Simulation summary

The (11-20) surface of La2ZnVO6 [R-3] (11.1 Å film) was studied in HSE06 (remark: doubtful: the result may have an error that comes from the set-up or the analysis), where its largest on-site spin moment equals 0.820 Bohr magnetons.